With HSE06, we obtain for HfO2:Sn (polar orthorhombic, Pca2_1) with Sn on 3.12% of cation sites and 3.12% of O sites vacant, the vacancies uncompensated (cell and ions relaxed to zero stress, single Hf31SnO62 SQS cell, single-domain state, 1 along the long axis, 3 along P measured from the fluorite phase) (remark: not checked against measurements) a piezoelectric constant d33 of -1.3 pm/V, a piezoelectric constant d31 of -4.3 pm/V, a piezoelectric constant d32 of -2.2 pm/V, a piezoelectric constant d15 of -3.9 pm/V, a piezoelectric constant d24 of 5.2 pm/V and a piezoelectric constant d33,f of a clamped film (along c) of -3.07 pm/V.
Calculations on wurtzite GaN with Mg on 2.08% of the cation sites and O on 2.08% of the anion sites (zero stress, one Ga47MgN47O special quasirandom structure (SQS), single-domain) with PBEsol (remark: the same calculation in r2SCAN+rVV10 missed its lab check) yield a piezoelectric constant d33 of 2.8 pm/V, a piezoelectric constant d31 of -1.5 pm/V, a piezoelectric constant d15 of -3.3 pm/V and a piezoelectric constant d33,f of a clamped film (along c) of 2.07 pm/V.
Calculations on polar orthorhombic (Pca21) ZrO2 with La on 6.25% of the cation sites and Mo on 3.12% of the cation sites (stress-free, one quasi-random Zr29La2MoO64 cell, single domain, axis 1 the long one and 3 along the polarization as counted from fluorite) with PBEsol (remark: not checked against measurements) yield a piezoelectric constant d33 of -3.4 pm/V, a piezoelectric constant d31 of -5.7 pm/V, a piezoelectric constant d32 of -2.7 pm/V, a piezoelectric constant d15 of -4.2 pm/V, a piezoelectric constant d24 of 10.1 pm/V and a piezoelectric constant d33,f of a clamped film (along c) of -5.91 pm/V.
With r²SCAN+rVV10, we obtain for beryllium- and silicon-codoped wurtzite AlN, with 25% and 25% of cation sites occupied, respectively (zero stress, one Al24Be12Si12N48 special quasirandom structure (SQS), single-domain) (remark: this method missed its lab check) a piezoelectric constant d33 of 3.2 pm/V, a piezoelectric constant d31 of -1.2 pm/V, a piezoelectric constant d15 of -1.2 pm/V and a piezoelectric constant d33,f of a clamped film (along c) of 2.64 pm/V.
Calculations on wurtzite GaN with Sc on 33.3% of the cation sites, with the dopants filling adjacent basal planes in turn (stress-free, Ga32Sc16N48 cell, single domain) with LDA (remark: the same calculation in r2SCAN+rVV10 missed its lab check) yield a piezoelectric constant d33 of 5.6 pm/V, a piezoelectric constant d31 of -2.5 pm/V, a piezoelectric constant d15 of -6.9 pm/V and a piezoelectric constant d33,f of a clamped film (along c) of 3.54 pm/V.
With r²SCAN+rVV10, we obtain for wurtzite AlN doped with 41.7% Lu on the cation sites (zero stress, one Al28Lu20N48 special quasirandom structure (SQS), single-domain) (remark: this method missed its lab check) a piezoelectric constant d33 of 24.6 pm/V, a piezoelectric constant d31 of -9.9 pm/V, a piezoelectric constant d15 of -3.4 pm/V and a piezoelectric constant d33,f of a clamped film (along c) of 11.64 pm/V.
With r²SCAN+rVV10, we obtain for strontium- and titanium-codoped wurtzite AlN, with 25% and 25% of cation sites occupied, respectively (zero stress, one Al24Sr12Ti12N48 special quasirandom structure (SQS), single-domain) (remark: this method missed its lab check) a piezoelectric constant d33 of 11.9 pm/V, a piezoelectric constant d31 of -4.3 pm/V, a piezoelectric constant d15 of -4.1 pm/V and a piezoelectric constant d33,f of a clamped film (along c) of 7.65 pm/V.